When a (10-1) slab of Pt7Cu5 (C2/m) is calculated with r²SCAN+rVV10, the specific surface energy is 2.06 J m-2.

When a (0001) slab of HoHfB4 (P6/mmm) is calculated with r²SCAN, the specific surface energy is 2.95 J m-2.

When the (10-1) surface of Ca3Al2P4 (C2/c) is calculated with r²SCAN, the specific surface energy is 0.65 J m-2.

We ran r²SCAN on the (0001) surface of Ti4CuO2 (R-3m) and found that its specific surface energy is 1.67 J m-2.

We ran r²SCAN+rVV10 on a (230) slab of ordered HgSe0.25S0.75 (Pmn21) (remark: perhaps lowered by a distortion) and found that its specific surface energy is 0.27 J m-2.

When the (011) surface of SrGa2Te4 (Cccm) is calculated with r²SCAN, the specific surface energy is 0.21 J m-2.

We ran r²SCAN on a (11-20) slab of Mn2Pd4InSb (R-3m) and found that its specific surface energy is 1.04 J m-2.

When a (221) slab of ZnF2 (Pbcn) is calculated with r²SCAN, the specific surface energy is 0.66 J m-2.